Formula & Symmetry & System & Method & Cell volume per atom [Å³/atom] \\
\hline
Ag$_{4}$Pd$_{5}$ & I4/mmm & - & r2SCAN & 15.9 \\
SnFeNd$_{3}$ & Pm-3m & - & PET-OMat-S (machine-learned potential) & 28.3 \\
HgRbCsTe & F-43m & - & LAK & 44.6 \\
MoWZr$_{2}$S$_{8}$ & Pmm2 & - & rev-vdW-DF2 & 19.8 \\
W$_{5}$Ta$_{7}$ & Cmmm & - & PBEsol & 16.7 \\
CdNiLa & P-62m & - & PBEsol & 21.2 \\
GaIn5As3Sb3 & Pmm2 & +1.2% uniaxial strain along [100] & r2SCAN & 30.9 \\
Sc$_{4}$Ga$_{2}$N$_{3}$P$_{3}$ & P3m1 & - & HSEsol & 17.5 \\
InAlPt$_{6}$ & I4/mmm & - & r2SCAN & 15.5 \\
Ni$_{6}$CoFe$_{5}$ & Cmmm & - & EAM (force field) & 11.3 \\
Ba2SrScO6 & Fm-3m & at 6 GPa & PBEsol & 15.4 \\
SrN$_{6}$ & P2$_{1}$/m & +1.5% strain applied along the [100] axis & OFR2 & 14.0 \\